Calculated properties

formula  space group  system  method  remark  ΔE_sub [eV]
Ta2WMoSe8  P3m1  Sb substituting for Ta (site 2 of 2), 1 in 6  HSE06+D3(BJ)  doubtful: it includes the strain energy of another functional's geometry  4.52
Cu10Sn3  P63/m  Au substituting for Cu (site 2 of 4), 1 in 20  HSE06  -  0.03
In3Al2N3P2  Cm  Pb substituting for In (site 2 of 3), 1 in 9  SG4  doubtful: it includes the strain energy of another functional's geometry  1.74
MgZnMo2N4  P-3m1  P substituting for N (next to 3 Mg and 3 Mo), 1 in 16  r2SCAN  -  3.37
Ba2Pt5Ga4  Fmmm  aluminum atom occupying a gallium lattice site, sublattice concentration 1/12  HSE06  -  -0.32
AlB2-type ZrB2  -  rhodium atom occupying a zirconium lattice site, sublattice concentration 1/8  LDA  -  4.38
Cu2HgSiS3Te  Cm  gallium atom occupying a silicon lattice site, sublattice concentration 1/4  r2SCAN+D3(BJ)  doubtful: it includes the strain energy of another functional's geometry  -0.12
AgBC4N4  P-43m  Zn substituting for B, 1 in 4  PBEsol  -  3.33
Rb2TeO2F4  I4/m  cesium atom occupying a rubidium lattice site, sublattice concentration 1/8  HSE06  -  -0.02
Rh7Ga  Fm-3m  Sn substituting for Ga, 1 in 4  optB86b-vdW  -  0.23
Be2Hf  P6/mmm  Nb substituting for Hf, 1 in 12  HSE06  -  -0.12
Cd2HgSSe2  P3m1  tellurium atom occupying a selenium lattice site (next to 1 Cd and 3 Hg), sublattice concentration 1/8  GAM  -  0.26
Mg2Cd3Zn3S8  Pm  copper atom occupying a magnesium lattice site (site 2 of 2), sublattice concentration 1/4  r2SCAN  -  3.45
ZnGa2SnN4  Pmm2  V substituting for Sn, 1 in 4  r2SCAN+rVV10  doubtful: it includes the strain energy of another functional's geometry  -1.96
Cs2KRhF6  Fm-3m  Na substituting for K, 1 in 4  r2SCAN+D3(BJ)-ATM  -  0.35
Ta2NbMo2S10  P1  N substituting for S (site 5 of 10), 1 in 20  HSE06+D3(BJ)  -  1.87